Calculated properties

At the MACE-MPA-0 (machine-learned potential) level, CoNi4Si10 [C2/m] shows a bulk modulus of 176 GPa.

According to CHGNet 0.3.0 (machine-learned potential), WRuO4 [#47] (remark: doubtful: it relaxed to a cell whose proportions differ from the given one's by over 8%) has a bulk modulus of 214 GPa.

At the PBEsol level, PbSi2 [#156] shows a bulk modulus of 57 GPa.

According to PET-OMAD-S+D3(BJ) (machine-learned potential), InGaS2 [#160] has a bulk modulus of 42 GPa.

According to MACE-MPA-0 (machine-learned potential), Ga4P2AsSb [Cm] has a bulk modulus of 63 GPa.

At the vdW-DF-cx level, LaNbO3 [Pm-3m] shows a bulk modulus of 199 GPa.

At the vdW-DF-C09 level, L10 AuAg [P4/mmm] shows a bulk modulus of 142 GPa.

According to PBEsol, antiperovskite tetracobalt nitride (on the lattice of Mn4N) has a bulk modulus of 234 GPa.

At the PBEsol level, CsCl-type MgY (started as CsCl type) shows a bulk modulus of 43 GPa. In the lab, it shows a bulk modulus of 42 GPa (Voigt average from measured stiffnesses).

According to MACE-MPA-0 (machine-learned potential), Sr2TiPbO6 [#225] has a bulk modulus of 139 GPa.

According to PET-OMat-S (machine-learned potential), Ta2VN3 [P-6] has a bulk modulus of 281 GPa.

At the PBE level, A-type lutetium sesquioxide [#164] shows a bulk modulus of 156 GPa. In experiments on Lu2O3 (Ia-3), the bulk modulus is 139 GPa (293 K).